First-principles data

We ran r2SCAN on Mg-doped polar orthorhombic HfO2 (Pca2₁) with Mg on 9.38% of cation sites and charge-compensating vacancies on 4.69% of O sites (zero stress, one Hf29Mg3O61 special quasirandom structure (SQS)) (remark: not checked against measurements; uncertain, as one strain is very soft) and found that its Hill bulk modulus is 197 GPa and its Hill shear modulus is 89 GPa.

When the reaction Si-N + HCl → Si-Cl + H-N of one molecule with one Si-N bond in amorphous Si3N4 (at one 1.68 Å bond picked as typical, with the attacked Si bonded to 4 N, and the leaving N to 3 Si at angles of 126° and 137° to the bond) is calculated with r2SCAN+rVV10 (remark: this method missed its lab check on reaction energies; a learned potential made the glass; other bonds change too; the molecule splits at another bond first; the attacked bond doesn't fully break), the reaction energy (from the free gas and the empty glass, negative if favourable) is 3.54 eV.

When gaseous WSF3 (name: trifluorosulfidotungsten) is calculated with B2GP-PLYP-D3(BJ)//ωB97X-D3(BJ) (remark: not checked against measurements), the vertical ionization energy is 8.65 eV, the adiabatic ionization energy is 7.83 eV, the vertical electron affinity is 1.39 eV, the adiabatic electron affinity is 2.25 eV and the anion vertical detachment energy is 3.04 eV.

When an amorphous HfO2/InGa3Zn2O8 bilayer with both layers amorphous (heterointerface 2) is calculated with HSE06 (remark: one small model of the interface; this method missed its lab check), the valence band offset (VBM of amorphous InGa3Zn2O8 less that of amorphous HfO2) is -0.06 eV and the conduction band offset (CBM of amorphous HfO2 less that of amorphous InGa3Zn2O8) is 2.76 eV.

When a free-standing brookite TiO2 nanosheet with (100) faces and 6 cation layers (Miller indices referred to a 9.2 × 5.4 × 5.1 Å cell, 4 H2O adsorbed per 28 Å² surface cell on each side) is calculated with r2SCAN+rVV10 (remark: not checked against measurements), the change from the bulk in the spacing between cation layers 1 and 2 (counted from the surface, mean of both faces) is -1.6 %, the change from the bulk in the spacing between cation layers 2 and 3 (counted from the surface, mean of both faces) is -0.2 % and the change from the bulk in the spacing between cation layers 3 and 4 (counted from the surface, mean of both faces) is -0.5 %.

When the aqueous cleavage of the Si-Ge bond of Si(OSiH3)2(GeH3)-GeH3 (a cluster model of SiGe under its native oxide) by water (neat H₂O, direct path not via an adduct, 3 added explicit H₂O) is calculated with ωB97M-V/SMD//B3LYP-D4 (remark: this method missed its lab check), the Gibbs energy of the reactant complex relative to the separated reactants (25 °C) is 25.1 kJ/mol, the Gibbs energy of the first transition state relative to the separated reactants (Si-O forms, Si-Ge breaks and H transfer, 25 °C) is 71.8 kJ/mol, the Gibbs energy of the intermediate relative to the separated reactants (with the bond broken and a new group on the center, 25 °C) is 45.9 kJ/mol and the Gibbs energy of the product complex relative to the separated reactants (25 °C) is -85.7 kJ/mol.

We ran HSE06 on r2SCAN+rVV10 geometries on an antiparallel-stacked HfS2 bilayer in the AbC AcB configuration (+2% in-plane biaxial strain, sites labeled bottom to top, uppercase for anions and lowercase for cations) (remark: not checked against measurements) and found that its mean electrostatic potential at the upper layer's atoms minus the lower's is 3.7 mV.

We ran HSE06 on a near-interface trivalent carbon defect (C in place of a top-layer Si, bound to three C) in model 4 of the polar-face SiO2/4H-SiC stack (0.9 Å into the 4H-SiC from interface 1, the Si face, (0001), of 4H-SiC against SiO2, total charge 0, reaction: C-H → bare C + H in a nearby bond) (remark: one path at one site in one model; this method missed its lab check) and found that its forward barrier is 4.67 eV.